## TiN(001)/a-HfO<sub>2</sub>/a-SiO<sub>2</sub>/TiN(001) with 1.7 nm⁻² of excess O, O atom (bonded to 3 Hf at 2.06 to 2.15 Å; 3.6 Å from the defect's centre; 4.5 Å into the amorphous HfO2 from the electrode's outer plane) at Ti on Hf's site (2.1 Å into the amorphous HfO2 from the electrode's outer plane) in a stack
LAK ΔSCF on r2SCAN geometries results
remark: atoms' shifts narrowly missed their lab check; one small model of the interface; includes a wider rearrangement of the stack
O 1s CLS vs. the same atom with the defect absent: 0.39 eV

## amorphous InZnO_x (In/Zn = 1/1), O atom (of a hydroxyl; neighbours Zn at 1.99 Å (which has 4 O), In at 2.20 Å (6 O), In at 2.27 Å (6 O); H at 1.023 Å; 1.02 Å from the defect) at interstitial H (charge -1; as a hydroxyl; nearest metals Zn at 2.0 Å, In at 2.4 Å, In at 2.7 Å, In at 2.7 Å and In at 3.0 Å)
LAK ΔSCF on r2SCAN geometries results
remark: a learned potential made the glass; metals trap two of the electrons, and in HSE06 such forms are almost never as stable as charge +1; without the cell's charged background, about 0.2 eV higher per unit of positive charge
ΔE<sub>B</sub>(O 1s) with respect to the pristine-film O average: 0.77 eV